First-principles data

When a complex of a vacant oxygen site and magnesium incorporated on the aluminum sublattice (VO–MgAl) in α-Al2O3 (total magnetic moment 1 μB for q = 0 and 0 μB for q = -1) is calculated with DFT (r2SCAN) (remark: from an extrapolated curve; such barriers missed their lab check, and real ones can be far lower), the classical hole-capture energy barrier from the crossing of the configuration-coordinate curves, initial charge -1 is 0.94 eV.

When a shorted capacitor of wurtzite Al0.86Sc0.14N (0001) between Ta(111) electrodes (8 cation planes thick, ordered alloy with zigzag chains of the rarer cation, bcc Ta strained to fit the film, abrupt single-domain model) is calculated with PBEsol on r²SCAN+rVV10 geometries (remark: not checked against measurements; an electrode reconstructed), the electric field across the film thickness (negative when opposing the polarisation) is -0.5 MV/cm.